formula  symmetry  case  theory  remark  result  expt.
Cu4In3Bi  C2/m  -  HSE  doubtful: it includes the strain energy of another functional's geometry  ΔH_f 0.03 eV/atom  -
Cd3MnTe4  R3m  -  r²SCAN  -  V/N 34.5 A^3/atom  -
Ce2N2Cl5  Cmmm  -  GGA-PBEsol  -  density of states N(E) averaged over approximately E_F ± 0.2 eV 1.107 states/eV per atom  -
ZrMn2Zn3  P4/mmm  -  r2SCAN-L  -  density of states N(E) averaged over approximately E_F ± 0.4 eV 0.587 states/eV per atom; largest single-site spin moment (m_max) 3.499 μB  -
SrSnS2  R-3m  -  PET-OMAD-S (machine-learned potential)  -  bulk modulus K 55 GPa  -
Ni2CoAl3  P4/mmm  on the lattice of Pt2CoAl3  MACE-MPA-0 (machine-learned potential)  -  bulk modulus K 84 GPa  -
C3H6N10O3  P1  external pressure of 2 GPa  DD-r2SCANH  -  calculated energy band gap 3.14 eV  -
Hf3PbO  Cmcm  -  GGA-PBEsol  -  V/N 17.8 A^3/atom  -
TaNb5C3Te6  Cm  on the lattice of TaNb5C3Se6  rVV10  doubtful: a control may not isolate what it is meant to, or may not be quite as described  Hill shear modulus 70.05 GPa; polycrystalline Young's modulus (Hill) 182.2 GPa  -
cubic PbVO3  -  -  WC  -  density of states N(E) averaged over approximately E_F ± 0.2 eV 0.371 states/eV per atom  -
Sc3Tl  Pm-3m  -  DFT-LDA  -  V/N 21.2 A^3/atom  -
Li2AlGaSe4  I-4  -  HSE06+BSE  -  reflectance at 589 nm 19.01 %; n at 589 nm 2.546  -
Cu3Sn2Sb  P4/mmm  -  AM05  -  V/N 18.1 A^3/atom  -
Ba2TlVO6  R-3  -  mTASK  doubtful  hole effective mass m_h* harmonically averaged over directions 0.730 m_0  -
rhombohedral graphite (carbon)  -  +1% axial strain in the [0001] direction  TASK  -  reflectance at 589 nm 25.86 %; n at 589 nm 2.421; extinction coefficient k at 589 nm 1.166; n at 193 nm 0.814; extinction coefficient k at 193 nm 0.892  unstrained C (diamond, Fd-3m): refractive index = 2.4 (optical)
Zr3Ru  Pm-3n  -  PET-MAD-S 1.6 (machine-learned potential)  -  V/N 19.9 A^3/atom  -
Ca2HfTi3Ir4  C222  -  vdW-DF-cx  doubtful: it includes the strain energy of another functional's geometry  ΔH_f -0.65 eV/atom  -
silicon carbide (SiC)  P3m1  (11-20) biaxial strain, ε = +2%  MGGAC  -  calculated energy band gap 2.31 eV  unstrained SiC (hexagonal, P63mc): band gap = 3.26 eV
Ni3Co3Ga2  Pmmm  (001) biaxial strain, ε = +2.4%  HSE  doubtful: the cell isn't fully relaxed  density of states N(E) averaged over approximately E_F ± 0.2 eV 0.260 states/eV per atom; spin polarisation near the Fermi level 2.31 %; largest single-site spin moment (m_max) 2.219 μB; mean in-plane normal stress in the tension-positive convention 0.786 GPa  -
silver zinc tin sulfide (Ag2ZnSnS4)  P2  -  PET-OMat-S (machine-learned potential)  -  aggregate shear-wave velocity V_S 1.683 km/s; Θ_D (elastic) 196.2 K  -
AuAgBr5  C2/m  (100) biaxial strain, ε = -1.6%  r2SCAN+D3(BJ)  -  V/N 31.2 A^3/atom  -
TaNb5C6  R3  in the TaNb5N6 lattice  DFT-LDA  -  calculated energy band gap 0.00 eV  -
Cd3SnPbSe5  R3m  -  PET-OMat-S (machine-learned potential)  -  V/N 25.8 A^3/atom  -
TaWZr2S8  P3m1  -  GGA-PBEsol  doubtful: it includes the strain energy of another functional's geometry  ΔH_f -1.20 eV/atom  -